Computed values

Calculations on MnCs₄As₂S₈ (space group P1̄, No. 2) with r²SCAN+rVV10 yield a stiffness matrix element C11 of 29.2 GPa, a stiffness matrix element C12 of 11.2 GPa, a stiffness matrix element C13 of 16.2 GPa, a stiffness matrix element C22 of 34.1 GPa, a stiffness matrix element C23 of 8.6 GPa and a stiffness matrix element C33 of 30.7 GPa.
With DFT (r2SCAN), we obtain for Al₃FeSi₂ (space group I4cm, No. 108) a stiffness matrix element C11 of 247 GPa, a stiffness matrix element C12 of 56.6 GPa, a stiffness matrix element C13 of 65.9 GPa, a stiffness matrix element C33 of 274 GPa, a stiffness matrix element C44 of 78.9 GPa and a stiffness matrix element C66 of 73.7 GPa.
Calculations on Zr2TaIn (space group P4/mmm) with DFT (r2SCAN) yield an average interband ε₂ between 800 and 2500 nm of 26.
With DFT (r2SCAN), we obtain for Ir₃ThB₂ (space group P6/mmm, No. 191) an average volume of thorium atoms by Bader partitioning of 18.7 Å³, an average volume of iridium atoms by Bader partitioning of 16.8 Å³ and an average volume of boron atoms by Bader partitioning of 7.3 Å³.
With DFT (r2SCAN), we obtain for Sn₃WP₆O₂₄ (space group R3, No. 146) an average QTAIM charge of Sn of 2.81 e, an average QTAIM charge of W of 3.28 e, an average QTAIM charge of P of 3.92 e and an average QTAIM charge of O of -1.47 e.
Calculations on the 119Sn Mössbauer spectrum of Au2ZrSn (space group I4/mmm) with DFT (r2SCAN) yield an isomer shift at Sn nuclei (CaSnO₃ or SnO₂ standard) of 2.04 mm/s, a ΔEQ(Sn) of -2.18 mm/s, an electric field gradient Vzz at Sn of 26.3 ×10²¹ V/m² and an EFG asymmetry parameter η at the Sn site of 0.00.
With r²SCAN+rVV10, we obtain for NH₄B₃H₈ (space group Cmcm, No. 63) a formation enthalpy of -0.17 eV atom⁻¹.
Calculations on alpha-bismuth niobate with r²SCAN shifted to the HSE06 gap yield an optical absorption edge at 1 μm⁻¹ (direct transitions only) of 4.57 eV, a calculated onset energy in excess of the band gap Eg of 0.22 eV, an optical absorption edge at 10 μm⁻¹ (direct transitions only) of 4.82 eV, an α_dir(589 nm) of 0.00 per μm and an ideal solar cell efficiency for a 0.5 μm thick absorber with direct absorption only of 0.0 %.
With r²SCAN shifted to the HSE06 gap, we obtain for PuLiNaO₃ (space group P2₁/m, No. 11) a static index of refraction (electronic only) of 1.97, an electronic part of the relative permittivity (εel) of 3.87, a RI at 589 nm of 2.07, an optical anisotropy Δn in the long-wavelength limit of 0.307, a refractive-index anisotropy at 589 nm of 0.426 and a Vd of 8.3.
Calculations on Ir₄Ti₃Ba₂O₁₈ (space group P2₁/c, No. 14) with DFT (r2SCAN) yield an electron effective mass at 12° from the normal to the bc plane of 5.4 m0, an electron effective mass along b of 22 m0 and an effective mass mn* for electrons 12° away from the c axis of 30 m0.
Calculations on LaNi2GeAs (space group P4/nmm) with hybrid DFT (HSE06) yield a calculated energy band gap of 0.00 eV.
Calculations on InZnPdIr (space group F4̄3m, No. 216) with DFT (r2SCAN) yield an absorptive part of the interband relative permittivity at 0.5 eV of 42, an absorptive part of the interband relative permittivity at 0.75 eV of 30, an absorptive part of the interband relative permittivity at 1 eV of 18, an absorptive part of the interband relative permittivity at 1.25 eV of 15, an absorptive part of the interband relative permittivity at 1.5 eV of 14 and an absorptive part of the interband relative permittivity at 2 eV of 15.
With DFT (r2SCAN), we obtain for GaPtNiSc (space group P6̄m2, No. 187) a plasma frequency ωp of 4.58 eV, an rms Fermi velocity ⟨v_F²⟩^(1/2) of 4.35 ×10⁵ m/s, a ρλ of 11.3 ×10⁻¹⁶ Ω m², a smallest intraband plasma frequency of 3.58 eV, an ωp,max of 5.01 eV and a ρ × λ (best axis) of 9.50 ×10⁻¹⁶ Ω m².
With DFT (r2SCAN), we obtain for Pd₄Mg₉Y₁₁ (space group Cmmm, No. 65) a formation enthalpy of -0.40 eV atom⁻¹.
Calculations on AuCe₂P₂O (space group P1̄, No. 2) with r²SCAN shifted to the HSE06 gap yield a static index of refraction (electronic only) of 4.08, an electronic part of the relative permittivity (εel) of 16.6, a RI at 589 nm of 3.95, an optical anisotropy Δn in the long-wavelength limit of 0.750, a refractive-index anisotropy at 589 nm of 0.591 and an optical absorption edge at 1 μm⁻¹ (direct transitions only) of 0.64 eV.
Calculations on YLa₄Sb₅ (space group I4/m, No. 87) with r²SCAN+rVV10 yield an average volume of lanthanum atoms by Bader partitioning of 24.2 Å³, an average volume of yttrium atoms by Bader partitioning of 17.9 Å³ and an average volume of antimony atoms by Bader partitioning of 44.6 Å³.